DFT results

According to binary-encounter-Bethe (BEB) theory on Hartree-Fock orbitals with an ωB97M-V threshold, gaseous P2H4 (name: diphosphane) (remark: not checked against measurements) has a rate coefficient for ionization by electron impact (Maxwell–Boltzmann distribution, k_BT_e = 2 eV) of 3.5e-16 m³/s, a rate coefficient for ionization by electron impact (Maxwell–Boltzmann distribution, k_BT_e = 3 eV) of 2.7e-15 m³/s, a rate coefficient for ionization by electron impact (Maxwell–Boltzmann distribution, k_BT_e = 5 eV) of 1.6e-14 m³/s and a rate coefficient for ionization by electron impact (Maxwell–Boltzmann distribution, k_BT_e = 10 eV) of 7.3e-14 m³/s.
At the optB88-vdW//r2SCAN+rVV10 level, the reaction O-H* + MoCl5 → O-MoCl4* + HCl at a full inhibitor layer of benzotriazole (bound by benzotriazole + OH* → C6H4N3* + H2O; 3.6 per nm²), less one molecule per cell, on amorphous Al2O3 surface with an OH density of 7.2 nm⁻² (slab cell with a surface area of 1.11 nm²) (remark: not checked against measurements; from a constrained structure, not a true saddle; one patch of a glass that a learned potential made; the slab has a lower form; the true top may be higher) shows a ΔE_TS (vs. separated reactants) of -0.55 eV, an activation barrier from the adsorbed state of 1.08 eV and an E_TS(inhibited) − E_TS(uninhibited), each at its best site of 0.67 eV.
At the HSE06 on r2SCAN geometries level, a Zn atom (bonded to 3 O and 1 H; to 4 O without the defect; 1.98 Å from the defect) at an O vacancy holding two H (charge +2; as one H on metal and a hydroxyl; the missing O was bonded to 1 In and 3 Zn; nearest metals Zn at 2.0 Å, Zn at 2.0 Å, In at 2.1 Å, Zn at 2.4 Å and Zn at 3.6 Å) in amorphous 1:1:2 indium-gallium-zinc oxide (remark: such values missed their lab check; a learned potential made the glass) shows a C_Q(⁶⁷Zn) of 38.8 MHz.
At the r2SCAN-D4//PBE0-D3(BJ) level, the gas-phase reaction GeH3(iPr) → GeH2 + C3H8 (remark: the same calculation in ωB97M-V missed its lab check) shows a one-step enthalpic barrier at 298 K of 225.9 kJ/mol.
At the scalar-relativistic ωB97M-V level, an isolated neutral Mn–Ir atom pair (zero of energy at infinitely separated atoms, lowest electronic state obtained) (remark: not checked against measurements; lacks spin-orbit coupling, which matters here) shows an E_int at R = 1.6 Å of 5.510 eV, an E_int at R = 1.8 Å of 0.936 eV and an E_int at R = 2 Å of -0.833 eV.
According to r2SCAN on r2SCAN+rVV10 geometries, a C atom (bonded to 2 C and N) of intact adsorbed aniline on pristine monoclinic HfO2(001) (surface coverage 0.95 nm⁻²) (remark: the surface is metastable, as it has a lower form) has a C Bader charge (ground state) of 0.32 e, a Q_Bader of C (final state, incl. core-hole charge) of -0.88 e and an extra electrons in the adsorbate's Bader volumes with the core hole relative to the ground state (overestimate of charge transfer) of 0.11.
At the r2SCAN+rVV10 level, a shorted capacitor of wurtzite AlN (0001) between VN(001) electrodes (8 cation planes thick, rock-salt VN strained to fit the film, abrupt single-domain model, planes counted from the interface that the polarization points away from) (remark: not checked against measurements; the electrode is strained by up to 7.3%; an electrode reconstructed) shows a mean Bader charge per cation in cation plane 1 of 2.39 e, a mean Bader charge per cation in cation plane 2 of 2.40 e, a mean Bader charge per cation in cation plane 3 of 2.40 e, a mean Bader charge per cation in cation plane 4 of 2.40 e, a mean Bader charge per cation in cation plane 5 of 2.40 e and a mean Bader charge per cation in cation plane 6 of 2.40 e.
At the PBEsol (partly with r2SCAN force constants) + T-matrix and Boltzmann transport level, aluminum-site arsenic in aluminum nitride (AlN) (charge state +2, free-carrier scattering neglected, defect concentration 1 × 10²⁰ cm⁻³, directionally averaged) (remark: the same calculation in r2SCAN missed its lab check on dopants that give free carriers; the defect's scattering is probably a little low) shows a lattice thermal conductivity κ_L at 300 K for a boundary mean free path of 20 nm of 28.5 W m-1 K-1, a lattice thermal conductivity κ_L at 300 K for a boundary mean free path of 100 nm of 60.3 W m-1 K-1 and a lattice thermal conductivity κ_L at 300 K for a boundary mean free path of 1000 nm of 105 W m-1 K-1.
According to r2SCAN+rVV10, the reaction HfCp(NMe2)3 → Hf(C5H5)(NMe2)2* + NMe2* (HfCp(NMe2)3 = (cyclopentadienyl)tris(dimethylamido)hafnium) at a full inhibitor layer of ethanol (bound by EtOH → C2H5O* + ½ H2; 6.7 per nm²), less one molecule per cell, on bare W(110) surface (slab cell with a surface area of 1.48 nm²) (remark: an unconfirmed saddle; the reference layer relaxed to a lower form) has a d(Hf–N) of the reacting pair at the TS of 3.25 Å and a d(N–W) of the reacting pair at the TS of 2.22 Å.
At the LAK + Boltzmann transport with a constant relaxation time level, Sc5Ge3 (space group P63/mcm) (r2SCAN-relaxed structure) (remark: the same calculation in r2SCAN missed its lab check on Hall coefficients for a constant mean free path) shows an ordinary low-field Hall coefficient R_H for B ∥ a at 295 K (negative for electrons) of -3.53 ×10⁻¹⁰ m³/C, an ordinary Hall coefficient R_0 in the low-field limit (T = 295 K, H ∥ c, negative for electrons) of -2.72 ×10⁻¹⁰ m³/C and an ordinary ⟨R_H⟩ (295 K, B → 0, orientation average) of -3.26 ×10⁻¹⁰ m³/C.
At the r2SCAN level, W migration by the interstitial mechanism in TaC (space group Fm-3m) shows a QTAIM charge of W in the ground-state configuration of 0.77 e, a local magnetic moment on W in the most stable configuration of 0.0 μB, a relaxation volume Ω_rel of the lowest-energy state of 27.9 Å3, a shortest W-C distance in the lowest-energy state of 1.98 Å and a shortest W-Ta distance in the lowest-energy state of 2.27 Å.
At the r2SCAN level, an In atom (bonded to 4 O; 3.51 Å from the defect) at interstitial H (charge -1; as H on metal; nearest metals In at 1.7 Å, Ga at 1.9 Å, Ga at 2.9 Å, In at 3.4 Å and In at 3.5 Å) in a-InGaZnO4 (remark: such values missed their lab check, which had only other elements; a learned potential made the glass; usually not the lowest form at this charge) shows a nuclear quadrupole interaction constant C_Q(¹¹⁵In) of 255 MHz and a quadrupole asymmetry parameter η of 0.72.
According to r2SCAN molecular dynamics, the recoil ejection of SiCl from the surface of Si(111) with one Si-H bond per outermost atom, of which 5.2 per nm² are converted to Si-Cl (whole SiCl group kicked along the outward surface normal, 3 Si–Si bonds to the surface, group's Si atom 2.07 Å below the topmost atom, 1.15 nm² cell, 0 K) (remark: not checked against measurements) has an estimated residual outward kinetic energy of SiCl after escape, for a recoil energy of 8.998 eV of 0.43 eV.
At the HISS level, a Ga DB backed by three N atoms near the interface of SiO2 with the polar faces of GaN (0.7 Å into the GaN from interface 1, the Ga face, (0001), of GaN against SiO2, total charge 0, reaction: Ga• + H2O → Ga-OH + H) (remark: one path at one site in one model; the released atom ends up bonded, not free; an end point may not be fully relaxed; may include a change elsewhere in the stack; not checked against measurements) shows a relative energy of the initial state (zero: separated neutral dangling bond and H2O gas molecule) of -1.38 eV and a ΔE_TS vs. DB⁰ + H2O(g) of 0.50 eV.
At the PBEsol level, the exchange of a solute Mn atom with a neighboring Au vacancy in gold (Au) (space group Fm-3m) (jump vector (0, 0.5, 0.5) in fractional coordinates, jump length 2.92 Å) (remark: not checked against measurements) shows a migration barrier of 0.69 eV.
At the HSE06 level, an O vacancy (charge +1; the missing O was bonded to 1 In, 1 Ga and 1 Zn; nearest metals Ga at 1.9 Å, Zn at 2.5 Å, In at 2.6 Å, In at 3.1 Å and Ga at 3.4 Å) in amorphous In-Ga-Zn oxide (In:Ga:Zn = 3:2:1) (remark: not checked against measurements; a learned potential made the glass; it may ionize in a larger cell) shows an energy above the average of the two neighbouring charge states (positive values indicate a form that is never stable) of 0.17 eV.
At the transition-state theory on r2SCAN+rVV10 level, a single He atom on a pristine freestanding 1H-WSe2 monolayer (remark: not checked against measurements; the top may be in a higher spin state; rough, by a factor of ten or more; no tunnelling) shows a log10(rate/s⁻¹) for single-pore barrier crossing from the gas (p = 1 bar, T = 25 °C) of -79.8, a decadic logarithm of the pre-exponential factor for sheet penetration (s⁻¹ per opening, free-gas reference at 1 bar, 25 °C) of 5.7, a log10(rate/s⁻¹) for single-pore barrier crossing from the gas (p = 1 bar, T = 400 °C) of -31.7 and a decadic logarithm of the pre-exponential factor for sheet penetration (s⁻¹ per opening, free-gas reference at 1 bar, 400 °C) of 6.2.
At the r2SCAN level, F_O in amorphous In-Zn oxide (In:Zn = 1:2) (at the oxygen site whose three bonds to zinc measured 1.86, 1.90 and 1.90 Å before defect formation) (remark: a learned potential made the glass; not checked against measurements; one site in one model; in a larger cell the conduction band may take its electrons) shows a (1-/1+) transition level below the conduction band of -1.39 eV.
At the RPBE level, Ti at the coincidence interface of Cu(111) with Ta-terminated WC-type TaN(0001) (one solute atom per 0.66 nm², matched at 4:3 surface cells, rotated by 30°, TaN strained by -0.6% and -0.6%) (remark: the same calculation in r2SCAN missed its lab check; an idealized interface, with no sites tried inside the TaN; the conductor would break within itself first) shows a solute-induced change in the work of separation per solute atom in the Rice-Wang model, solute on the TaN side after fracture (negative = embrittling) of 0.22 eV.
According to rev-vdW-DF2, subsurface interstitial F under the Ni/Si-terminated NiSi(111) surface (axes b < a < c, the most weakly bound atom of an adsorbed layer of 10.4 F atoms/nm² (8 per cell), with the others left on the surface, most stable site up to 2.15 Å deep) (remark: metastable, as a structure with another adatom moved lies lower) has a max. host atom displacement (combined effect of all F in the cell) of 0.92 Å and an energy needed to deform the host lattice to accommodate all F atoms in the cell of 3.35 eV.
At the r2SCAN+rVV10 level, 5-atom Ni cluster on the Mo(110) surface (no reaction with the surface) (remark: this method missed its lab check) shows an energy of the heaped or upright form less the flat-lying form of 1.05 eV.
According to RPBE-D3//r2SCAN+rVV10, adsorbed CH2 on hydroxylated anatase-TiO2(001), 4.7 terminal OH/nm² (intact molecule, surface coverage 0.78 nm^-2) (remark: not checked against measurements; the real surface's reconstruction is left out; at best metastable, as a reacted form is lower in r2SCAN+rVV10) has an adsorption energy, negative when adsorption is favourable of -2.41 eV.
At the PBEsol on r2SCAN+rVV10 geometries level, cerium-alloyed rutile TiO2 containing 2 Ce in place of Ti per 8 formula units (one quasi-random supercell, fully relaxed lattice, P1 symmetry, parent rutile axes a ≤ b) (remark: this method missed its lab check; the rutile cell is partly reconstructed) shows an electronic dielectric constant along a of 6.84, an electronic dielectric constant ε_∞ along b of 6.84 and a clamped-ion dielectric constant in the c direction of 8.15.
At the r2SCAN+rVV10 level, the reaction N (adatom) + Si (top layer) → N (top layer) + Si (adatom) (an adatom's exchange into the top layer) on clean strained-Si (001) surface (2×1, +1.5% in-plane strain) (lateral cell area of 2.44 nm²) (remark: its electronic state is in doubt) shows a zero-point vibrational energy correction to the barrier height of -0.04 eV.
At the LDA level, antipolar orthorhombic (Pbca) ZrO2 with Gd on 6.25% of the cation sites and Ta on 6.25% of the cation sites (stress-free, one quasi-random Zr28Gd2Ta2O64 cell) (remark: not checked against measurements) shows a pseudocubic short-axis length of 5.000 Å, an intermediate pseudo-cubic cell parameter of 5.043 Å and a longest edge of the pseudocubic cell of 5.216 Å.
According to transition-state theory on r2SCAN+rVV10, one Ne atom in a-SiCN:H (39 at.% H, Si36N22C28H54) (one cell's bottleneck, 12 Si/5 C/7 N ring, center 1.75 Å from nearest pristine-glass atom, min. contact 2.01 Å (Ne–H)) (remark: not checked against measurements; the glass is a bond-switching model; uncertain by an order of magnitude or more; a real film may be far more permeable) has a log10 permeability coefficient (mol m⁻¹ s⁻¹ Pa⁻¹) for that cell at 25 °C, dilute gas of -25.4, a log10 permeability coefficient (mol m⁻¹ s⁻¹ Pa⁻¹) for that cell at 200 °C, dilute gas of -21.1 and a log10 permeability coefficient (mol m⁻¹ s⁻¹ Pa⁻¹) for that cell at 400 °C, dilute gas of -18.9.
At the ωB97M-V//ωB97X-D3(BJ) level, the gas-phase dissociation InCl(OiPr)⁻ → InCl + OiPr⁻ (remark: not checked against measurements) shows a dissociation energy at 0 K of 2.38 eV.
According to PBE0-D3(BJ)//ωB97X-D3(BJ), the gas-phase dissociative electron attachment e⁻ + ZrHF → ZrH⁻ + F (remark: not checked against measurements) has a thermodynamic energy threshold E_thr at 0 K of 5.98 eV.
According to ωB97M-V//ωB97X-D3(BJ), the gas-phase dissociation Ru(tBu-dad)⁺ → Ru⁺ + tBu-dad (tBu-dad: 1,4-di-tert-butyl-1,4-diazabutadiene) (remark: not checked against measurements; far from the other functionals; an atom's spin-orbit lowering may be too small) has a dissociation energy at 0 K of 4.01 eV.
At the HSE06-D3(BJ)//r2SCAN+rVV10 level, the reaction O-H* + MoO2Br2 → O-MoO2Br* + HBr at a full inhibitor layer of bis(dimethylamino)dimethylsilane (bound by SiMe2(NMe2)2 + H* → SiC4H12N* + C2H7N; 2.1 per nm²), less one molecule per cell, on amorphous SiO2 surface with an OH density of 4.1 nm⁻² (slab cell with a surface area of 1.45 nm²) (remark: not checked against measurements; a higher saddle may lie on the way; an unconfirmed saddle; one patch of a glass that a learned potential made; the reference layer relaxed to a lower form; the slab has a lower form) shows a ΔE_TS (vs. separated reactants) of -0.07 eV, an activation barrier from the adsorbed state of 0.71 eV and an E_TS(inhibited) − E_TS(uninhibited), each at its best site of -0.02 eV.
At the r2SCAN level, low-density a-SiO2 with one extra Cu atom (charge state q = -1, lowest-energy site per supercell, averaged over supercells) (remark: the glass is a bond-switching model) shows a q_Bader(Cu) of 0.06 e and a total spin moment of the cell of 0 μB.
According to r2SCAN-D4/SMD//B3LYP-D4, the oxidative attack of aqueous HO2⁻ on the Ge–Si bond of the Ge(OH)3–SiH3 cluster model of SiGe (reactants plus 3 explicit H2O, etchant conc. 1 M, multistep oxidative route) (remark: this method missed its lab check; ωB97M-V's barriers for Ge and SiGe are far above those from measured etch rates) has a Gibbs free energy barrier at 25 °C (largest rise from the reactants or any preceding minimum) of 41.2 kJ/mol and a decadic logarithm of the Eyring–Polanyi rate per bond in s⁻¹ at 25 °C with etchant at 1 mol dm⁻³ of 5.6.